compound	case	theory	remark	result
H_i in the interface region of HfO2 on Ga-terminated GaAs(001)	0.7 Å into the amorphous HfO2 from interface 2, the lower cation-terminated (001) face of GaAs against HfO2, bonded to 1 O at charge +1, bonded to 1 O at charge -1	HSE06	one site in one model; the H stays a proton, with its electrons on the stack's own atoms	spin-only total magnetic moment of the supercell, charge state 0 1 μB; nearest-neighbour distance of the H atom (H–O), q = 0 0.967 Å; IAO partial charge on H (charge state 0) 0.39 e; maximum Hirshfeld spin moment on a single atom (Ga), charge state 0 0.24 μB
an As vacancy with added 2 H near the interface of Al2O3 on As-terminated In0.5Ga0.5As(001)	1.1 Å into the In0.5Ga0.5As from interface 1, the upper As-terminated (001) face of In0.5Ga0.5As against Al2O3	HSE06	one site in one model	spin-only total magnetic moment of the supercell, charge state +1 0.00 μB